* hexagonal LaZnSi (P-6m2): r2SCAN meta-GGA formation energy -0.72 eV/atom
* monoclinic RhCuGa2 (P21): r2SCAN+rVV10 formation energy -0.45 eV/atom
* orthorhombic KLaNb4O12 (Amm2): r2SCAN meta-GGA formation energy -3.02 eV/atom
* orthorhombic CsY18Au38 (Fmm2): r2SCAN meta-GGA formation energy -0.85 eV/atom